NiRuSc₂ in No. 123
functional: vdW-DF3-opt1
volume per atom: 15.6 Å³ per atom